Simulation summary

Q: What does RPBE//rev-vdW-DF2 give for an adlayer of NiCp on Al-terminated Ni2Al3(10-11) (1.21 nm² cell) (remark: not checked against measurements; a forced packing, past saturation)?
A: The average formation energy per adsorbate at a coverage of 5.0 nm⁻², relative to bulk Ni and gas-phase CH₄ and H₂ is 6.78 eV.

Task: estimate the rev-vdW-DF2 result for an adlayer of CN on Al/Cu-terminated θ-CuAl2(101) (1.41 nm² cell) (remark: not checked against measurements; the surface itself rearranges; lies above a mixture of thinner and denser layers in rev-vdW-DF2).
Answer: integral formation energy per adsorbate at 2.8 nm⁻² coverage, vs. CH₄(g), NH₃(g) and H₂(g) 2.38 eV